First-principles data

## Sc₂LaS₄I [P4/mmm, #123], -1% uniaxial strain along [100]
PBEsol results
volume: 29.7 Å³ per atom

## Al₃P₂As [P3m1, #156]
r2SCAN results
volume: 21.3 Å³ per atom